First-principles data

| formula | space group | functional | ΔE$_{mix}$ vs. P$\bar{4}$ Ag$_3$Hg$_2$In$_3$Te$_8$ and P$\bar{4}$ Ag$_3$Hg$_2$In$_3$Se$_8$ [meV per atom] |
|---|---|---|---|
| Ag$_3$Hg$_2$In$_3$Te$_6$Se$_2$ | #1 | DFT (PBEsol) | 8.200 |